- Cu2CdSiSeTe3 (space group #8), ε = -3% along [100], all other strain components zero: HISS lowest zone-center optical phonon frequency (negative if imaginary) 47.03 cm⁻¹
- Hf2Ti3MoN6 (space group #164): PET-MAD-S 1.6 (machine-learned potential) lowest zone-center optical phonon frequency (negative if imaginary) 31.43 cm⁻¹
- GeS2 (space group I41/amd): DFT-LDA lowest zone-center optical phonon frequency (negative if imaginary) -176.6 cm⁻¹
- Zn5S2SeTe2 (space group #119): DFT (PBEsol) lowest zone-center optical phonon frequency (negative if imaginary) 43.80 cm⁻¹
- Cs3AuSeS (space group #161): r²SCAN+D3(BJ) lowest zone-center optical phonon frequency (negative if imaginary) 38.31 cm⁻¹, direction-averaged optical dielectric constant 3.525, directionally averaged long-wavelength refractive index 1.878, refractive index difference ne − no 0.249
- Ti3ReNi2 (space group #123), +3% strain applied along the [100] axis: HSE06 hybrid DFT lowest zone-center optical phonon frequency (negative if imaginary) 95.58 cm⁻¹
- BaSrZnSb2 (space group #36): HSE06 hybrid DFT lowest zone-center optical phonon frequency (negative if imaginary) 53.08 cm⁻¹
- Cu2SnSb (space group #166): r2SCAN meta-GGA lowest zone-center optical phonon frequency (negative if imaginary) 87.53 cm⁻¹
- CaLa2Al2 (space group Cmmm): DFT (PBEsol) lowest zone-center optical phonon frequency (negative if imaginary) 77.86 cm⁻¹, electron-phonon coupling constant λ 0.583, electron mean free path (EMFP) at room temperature 2.369 nm
- TiNi2Si2 (space group #139): HSE06 hybrid DFT lowest zone-center optical phonon frequency (negative if imaginary) 150.9 cm⁻¹
- Heusler ZrAu2In (space group Fm-3m): vdW-DF2 lowest zone-center optical phonon frequency (negative if imaginary) 76.74 cm⁻¹
- Mg3Zn3S2Se4 (space group #8): DFT (PBEsol) lowest zone-center optical phonon frequency (negative if imaginary) 49.77 cm⁻¹, direction-averaged optical dielectric constant 5.631, directionally averaged long-wavelength refractive index 2.373
- Rb2SnBrI3 (space group Immm), on the lattice of Cs2SnBrI3: DFT (PBEsol) lowest zone-center optical phonon frequency (negative if imaginary) -25.31 cm⁻¹
- Ag2ZnPbTe4 (space group I-4): r2SCAN meta-GGA lowest zone-center optical phonon frequency (negative if imaginary) 29.11 cm⁻¹
- B1 VC, +2.25% [110]/[001] shear strain: HSE06 hybrid DFT lowest zone-center optical phonon frequency (negative if imaginary) 554.6 cm⁻¹
- Mo3Ir (space group Pm-3n), -1% uniaxial strain along [111]: r2SCAN meta-GGA lowest zone-center optical phonon frequency (negative if imaginary) 85.55 cm⁻¹
- TaSi3Ge4 (space group #6): r2SCAN meta-GGA lowest zone-center optical phonon frequency (negative if imaginary) 24.22 cm⁻¹
- AlGa2PAs2 (space group #119): DFT-LDA lowest zone-center optical phonon frequency (negative if imaginary) 79.73 cm⁻¹
- SrS2 (space group #71): HSE06 hybrid DFT lowest zone-center optical phonon frequency (negative if imaginary) 114.7 cm⁻¹
- BaSiO3 (space group #221), constrained to the SrSiO3 lattice: DFT-LDA lowest zone-center optical phonon frequency (negative if imaginary) 309.4 cm⁻¹
- Ni5Li (space group #123): HSE06 hybrid DFT lowest zone-center optical phonon frequency (negative if imaginary) 82.03 cm⁻¹
- CaGa3Al (space group #107): PET-OMAD-S (machine-learned potential) lowest zone-center optical phonon frequency (negative if imaginary) -33.70 cm⁻¹
- Li2CrOF5 (space group #8): HSE06 hybrid DFT lowest zone-center optical phonon frequency (negative if imaginary) 107.7 cm⁻¹
- KMgCuSe2 (space group #13), pressurized to 2 GPa: DFT (PBEsol) lowest zone-center optical phonon frequency (negative if imaginary) -56.04 cm⁻¹, direction-averaged optical dielectric constant 5.546, directionally averaged long-wavelength refractive index 2.355